DFT results

* magnesium scandium oxide MgSc<sub>2</sub>O<sub>4</sub> in Cmce, (100) surface plane: r2SCAN meta-GGA surface energy 0.80 J/m2